DFT results

With r²SCAN, we obtain for Al on Ga's site next to a vacancy of Ga in wurtzite GaN [P63mc] (charge -2, C1 symmetry, local vibrational mode: the 2nd highest of 5 found about its light atoms, mostly of atoms other than the defect's Al) (remark: may lie within the host's longitudinal optical band) a normalized kinetic energy distribution (KED) weight in the mode for a neighboring N atom 1.80 Å away from the defect's Al of 0.40, a modal KE fraction (nearby N, higher value of 2) of 0.20 and a squared amplitude of the normalized mass-weighted eigenvector on a nearby N atom (smaller value of 2 such atoms) of 0.15.